{"formula": "α-AlF3(01-12) with one extra AlF3 formula unit", "case": "reaction Al(CH3COO)3* → Al(CH3COO)3(g) at the added Al atom (originally bonded to 5 F), A = 1.92 nm² per surface cell", "xc": "HSE06-D3(BJ)//r²SCAN+rVV10", "remark": "not checked against measurements; a state is an ion pair, not a neutral adsorbed molecule; a state may be metastable", "desorption energy of the etch product [eV]": 4.04}
{"formula": "β-ZrF4(-111)", "case": "reaction Zr(OCH3)4* → Zr vacancy + Zr(OCH3)4(g) at a top Zr atom (originally bonded to 6 F), 1.80 nm² cell", "xc": "ωB97M-V//r²SCAN+rVV10", "remark": "not checked against measurements; a state may be metastable", "desorption energy of the etch product [eV]": 3.42}
{"formula": "bare monoclinic ZrO2(-111)", "case": "reaction Zr(CF3COO)4* + 4 H* (on O) → Zr vacancy holding 4 H + Zr(CF3COO)4(g) at a top Zr atom (originally bonded to 6 O), 1.33 nm² cell", "xc": "RPBE//r²SCAN+rVV10", "remark": "not checked against measurements; a state may be metastable", "desorption energy of the etch product [eV]": 1.24}
{"formula": "fluorinated α-Al2O3 (0001) surface with an F coverage of 10.2 nm⁻²", "case": "reaction Al(Me2amd)3* → Al vacancy + Al(Me2amd)3(g) (Me2amd = N,N'-dimethylacetamidinate) at a top Al atom (originally bonded to 3 F and 3 O), on a reconstructed surface, cell area 1.37 nm²", "xc": "HSE06-D3(BJ)//r²SCAN+rVV10", "remark": "not checked against measurements; a state may be metastable; the surface has many rebuilt forms, and lower ones may exist", "desorption energy of the etch product [eV]": 5.93}